Simulation summary

LDA predicts that vacancy-compensated In-doped Pca2₁ HfO<sub>2</sub>, In on 6.25% of cation sites and vacancies on 1.56% of O sites ((111) film, +2% biaxial strain, Hf<sub>30</sub>In<sub>2</sub>O<sub>63</sub> SQS cell, single domain, axis 1 = long axis, axis 3 ∥ P (fluorite reference)) (remark: not checked against measurements) has a substrate-clamped piezoelectric constant d<sub>33</sub>,f in the out-of-plane direction of -0.14 pm/V.
LDA gives GaN (wurtzite), Sc content 33.3% of cation sites ((0001) monodomain film, in-plane biaxial strain +2%, a single quasi-random Ga<sub>32</sub>Sc<sub>16</sub>N<sub>48</sub> configuration) (remark: the same calculation in r2SCAN+rVV10 missed its lab check) a substrate-clamped piezoelectric constant d<sub>33</sub>,f in the out-of-plane direction of 14.27 pm/V.
GGA-PBEsol predicts that polar orthorhombic (Pca21) HfO2 with Mg on 3.12% of the cation sites and compensating vacancies on 1.56% of the O sites ((111) film at +2% biaxial strain, one quasi-random Hf31MgO63 cell, single domain, axis 1 the long one and 3 along the polarization as counted from fluorite) (remark: not checked against measurements) has a substrate-clamped piezoelectric constant d<sub>33</sub>,f in the out-of-plane direction of 0.06 pm/V.
r²SCAN predicts that ZnO (wurtzite), Mg content 50% of cation sites ((0001) monodomain film, in-plane biaxial strain -3%, a single quasi-random Zn<sub>24</sub>Mg<sub>24</sub>O<sub>48</sub> configuration) (remark: the same calculation in r2SCAN+rVV10 missed its lab check) has a substrate-clamped piezoelectric constant d<sub>33</sub>,f in the out-of-plane direction of 4.11 pm/V.
GGA-PBEsol predicts that polar orthorhombic (Pca21) ZrO2 with uncompensated vacancies on 3.12% of the O sites ((001) film at -2% biaxial strain, Zr32O62 cell, single domain, axis 1 the long one and 3 along the polarization as counted from fluorite) (remark: not checked against measurements) has a substrate-clamped piezoelectric constant d<sub>33</sub>,f in the out-of-plane direction of -3.72 pm/V.
r²SCAN predicts that vacancy-compensated B-doped Pca2₁ Hf<sub>0.5</sub>Zr<sub>0.5</sub>O<sub>2</sub>, B on 6.25% of cation sites and vacancies on 1.56% of O sites (cell and ions relaxed to zero stress, single Hf<sub>15</sub>Zr<sub>15</sub>B<sub>2</sub>O<sub>63</sub> SQS cell, single-domain state, 1 along the long axis, 3 along P measured from the fluorite phase) (remark: not checked against measurements) has an effective d33,f of a film clamped by its substrate, along c of -3.13 pm/V.
LDA gives Mg and Zr co-doped wurtzite AlN (16.7% and 16.7% of cation sites, respectively) ((0001) monodomain film, in-plane biaxial strain -2%, a single quasi-random Al<sub>32</sub>Mg<sub>8</sub>Zr<sub>8</sub>N<sub>48</sub> configuration) (remark: the same calculation in r2SCAN+rVV10 missed its lab check) a substrate-clamped piezoelectric constant d<sub>33</sub>,f in the out-of-plane direction of 7.35 pm/V.
GGA-PBEsol predicts that Ca and Ti co-doped wurtzite AlN (8.33% and 8.33% of cation sites, respectively) ((0001) monodomain film, in-plane biaxial strain +1%, a single quasi-random Al<sub>40</sub>Ca<sub>4</sub>Ti<sub>4</sub>N<sub>48</sub> configuration) (remark: the same calculation in r2SCAN+rVV10 missed its lab check) has a substrate-clamped piezoelectric constant d<sub>33</sub>,f in the out-of-plane direction of 8.28 pm/V.
r²SCAN gives wurtzite Al0.75Sc0.25N with La on 16.7% of the cation sites ((0001) film at -1% biaxial strain, one quasi-random Al28Sc12La8N48 cell, single domain) (remark: the same calculation in r2SCAN+rVV10 missed its lab check) a substrate-clamped piezoelectric constant d<sub>33</sub>,f in the out-of-plane direction of 7.28 pm/V.
GGA-PBEsol gives Mg and Ti co-doped wurtzite GaN (8.33% and 8.33% of cation sites, respectively) ((0001) monodomain film, in-plane biaxial strain 0%, a single quasi-random Ga<sub>40</sub>Mg<sub>4</sub>Ti<sub>4</sub>N<sub>48</sub> configuration) (remark: the same calculation in r2SCAN+rVV10 missed its lab check) a substrate-clamped piezoelectric constant d<sub>33</sub>,f in the out-of-plane direction of 3.02 pm/V.
GGA-PBEsol gives GaN (wurtzite), Sc content 50% of cation sites ((0001) monodomain film, in-plane biaxial strain +1%, a single quasi-random Ga<sub>24</sub>Sc<sub>24</sub>N<sub>48</sub> configuration) (remark: the same calculation in r2SCAN+rVV10 missed its lab check) a substrate-clamped piezoelectric constant d<sub>33</sub>,f in the out-of-plane direction of 27.12 pm/V.
r2SCAN+rVV10 predicts that vacancy-compensated Ca-doped Pca2₁ Hf<sub>0.5</sub>Zr<sub>0.5</sub>O<sub>2</sub>, Ca on 3.12% of cation sites and vacancies on 1.56% of O sites ((111) film, 0% biaxial strain, Zr<sub>16</sub>Hf<sub>15</sub>CaO<sub>63</sub> SQS cell, single domain, axis 1 = long axis, axis 3 ∥ P (fluorite reference)) (remark: not checked against measurements) has a substrate-clamped piezoelectric constant d<sub>33</sub>,f in the out-of-plane direction of -2.13 pm/V.